DFT results

| crystal | system | theory | remark | result |
|---|---|---|---|---|
| V_O + H near the interface of o-Hf<sub>0.5</sub>Zr<sub>0.5</sub>O<sub>2</sub>(100) on amorphous SiO<sub>2</sub> | at a depth of 1.8 Å in orthorhombic Hf<sub>0.5</sub>Zr<sub>0.5</sub>O<sub>2</sub>, measured from interface 2 | hybrid DFT (HSE06) | one site in one model; a metastable level; this method missed its lab check | transition level above valence band of orthorhombic Hf0.5Zr0.5O2 (+1/0) 4.86 eV; transition level above valence band of orthorhombic Hf0.5Zr0.5O2 (0/-1) 4.82 eV |
| V_O + H near the interface of o-Hf<sub>0.5</sub>Zr<sub>0.5</sub>O<sub>2</sub>(100) on amorphous Al<sub>2</sub>O<sub>3</sub> | depth in a-Al<sub>2</sub>O<sub>3</sub> = 0.7 Å, relative to interface 1 | hybrid DFT (HSE06) | one site in one model; a metastable level; the passivant doesn't stay bonded at the defect; its depth differs with its charge; this method missed its lab check | transition level above valence band of orthorhombic Hf0.5Zr0.5O2 (+3/+2) 4.21 eV |